First-principles data

Calculations on an amorphous Al$_2$O$_3$/bixbyite In$_2$O$_3$(001) heterostructure containing a near-interface N_O center with extra H (7.2 Å into the bixbyite In2O3 from interface 1) with r2SCAN (remark: one site in one model; one charge is only metastable; the passivant doesn't stay bonded at the defect; an unsure charge correction; the same calculation in HSE06 missed its lab check) yield a +4/+3 thermodynamic transition level with respect to the VBM of bixbyite In$_2$O$_3$ of -0.18 eV.